At the r²SCAN+rVV10 level, orthorhombic Cd1 P1 (Pbca, no. 61) shows a compression modulus of 71 GPa.

At the GGA-PBEsol level, cubic Hg2 O1 Sc2 (Fd-3m, no. 227) shows an E_form of -1.44 eV per atom.

At the HSEsol level, monoclinic Ag1 Co1 Ni1 O4 (P2/m, no. 10) shows a calculated Eg (direct) of 2.01 eV, a density ρ of 6.10 g/cm3 and an energy relative to competing phases of 90 meV/atom.

At the r²SCAN level, monoclinic Al6 Ni5 O14 (P2/m, no. 10) shows a largest atomic magnetic moment of 1.57 μB, a magnetisation μ0M of 0.00 T and an energy gain of the FM state over the most stable alternative spin configuration of -154 meV per magnetic atom.